amorphous SiO2 with one added Zn atom, Fermi energy at midgap
functional: HSE06 on r2SCAN geometries
remark: not checked against measurements; a learned potential made the glass; no lower charge was tried
lowest-energy charge state: 0.00 e

amorphous Ta2O5 with one added Mo atom, Fermi energy at midgap
functional: r2SCAN
remark: not checked against measurements; a learned potential made the glass
lowest-energy charge state: 5 e